Ba3SrZr2S4Te4 (space group Amm2) | SCAN0 | calculated E_gap: 1.5 eV
Ti4C2O (space group C2/m), (001)-oriented surface, film 13.9 angstroms in thickness | DFT-HSE06 | calculated E_gap: 0.0 eV